First-principles data

r²SCANh predicts that Zn2I5Cl in C2/c has a mean atomic volume of 40.4 Å³/atom. r²SCAN gives monoclinic MgBe₂Sc₂Ti₂O₁₀ in P2₁/c, No. 14 a mean atomic volume of 10.1 Å³/atom. r²SCAN+U predicts that trigonal Cu₆In₅AlO₁₂ in P3̄1m, No. 162 has a mean atomic volume of 13.0 Å³/atom. r²SCAN predicts that monoclinic Ga₈Ge₂O₁₅ in C2/m, No. 12 has a mean atomic volume of 10.8 Å³/atom.